First-principles data

barium lanthanum tantalum oxide (Ba<sub>2</sub>LaTaO<sub>6</sub>) [C2/m, #12] by SevenNet-l3i5 (machine-learned potential) => atomic volume 16.6 A^3/atom
PbCdI₄ [P3m1, #156] by HSEsol (remark: doubtful: the step to a band edge, which was taken from another method's bands, may not hold here) => calculated E<sub>gap</sub> 2.61 eV
intermetallic PtRu<sub>2</sub> [I4/mmm, #139] by WC => electronic DOS in a window of about ±0.2 eV centered on the Fermi energy 0.905 states/eV per atom, mean magnitude of the group velocity on the Fermi surface 5.309 10⁵ m/s
NaBe2BO3F2 [R32], at 5 GPa by DFT (r2SCAN) => calculated E<sub>gap</sub> 7.82 eV